Calculated properties

TM predicts that Y2CsRbSe4 (space group P-6m2, #187) has an electron effective mass of 0.51 m_e.